Calculated properties

* lone Ti adatom at a square-microfaceted A step on Os(0001): r2SCAN+rVV10 (remark: this method missed its lab check on barriers; the program warned about an electronic state) downhill hopping barrier across the step, from the upper edge 0.714 eV, activation energy for step descent via the exchange mechanism, starting at the upper edge 1.022 eV
* Pt adatom at a close-packed W(110) step: r2SCAN+rVV10 (remark: this method missed its lab check on barriers; a lower route may have been missed; the slab's magnetism may be an artefact) downhill hopping barrier across the step, from the upper edge 0.636 eV